Computed values

Ba₂ZrSnP₂Cl₂, 2D sheet by SevenNet-l3i5 (machine-learned potential) (remark: doubtful: the cell and its end members may not have kept one structure) → mixing energy relative to isostructural BaSnPCl and BaZrPCl sheets -75.09 meV/atom